Computed values

Within HSE, In2Mg5Sn2 in C2/m is found to have a calculated energy gap of 0.00 eV. HfPd2Si2W in Pmn21 was studied in GGA-PBEsol, where its atomic volume equals 14.9 Å^3/atom. Within HSE, GeNb2Ni2Si in Pmc21 is found to have a calculated energy gap of 0.00 eV. Au5Cu8Pd in Cmmm was studied in GGA-PBEsol (remark: doubtful: it relaxed to a cell whose proportions differ from the given one's by over 8%), where its formation enthalpy equals -0.04 eV atom⁻¹. Within GGA-PBEsol, a neutral vacancy on the O sublattice (V_O) (site 4 of 4) in MgO3Si in Imm2 (30-atom cell, μi = μi(pure element)) is found to have an energy of formation of 6.29 eV. Within HSE, the (100) surface of Nb2Au in P4/nmm (6.7 Å film) (remark: doubtful: it includes the strain energy of another functional's geometry) is found to have a surface energy γ of 2.30 J m-2. Within GGA-PBEsol, Ag7Cu (1 1 0) in P4/mmm (d_slab = 8.1 Å) is found to have a work function Φ of 4.29 eV. Within r²SCAN-L, a neutral vacancy on the Si sublattice (V_Si) (next to 4 Hf, 1 Nb and 4 Si) in HfNbSi6Ti in Cm (36-atom cell, μi = μi(pure element)) (remark: doubtful: it includes the strain energy of another functional's geometry) is found to have an energy of formation of 1.74 eV. Within MS0, Li4ScIn3Te8 in C2/m (remark: doubtful: it includes the strain energy of another functional's geometry) is found to have a ΔE_mix vs. Pnnm LiScTe2 and Pnnm LiInTe2 of 8.717 meV/atom. AlCl6In in C2 was studied in r²SCAN+rVV10, where its conduction-band effective mass equals 0.85 m0. Within r²SCAN+rVV10, a neutral Rh-on-Sn antisite in Sc5Rh4Sn in P4/mmm (40-atom cell) is found to have an electronic density of states near the Fermi level (within about 0.4 eV) of 0.401 states/eV per atom. BiBr5Sr4 (1 0 0) in C2/m (d_slab = 9.2 Å) was studied in HSE, where its surface energy γ equals 0.14 J m-2.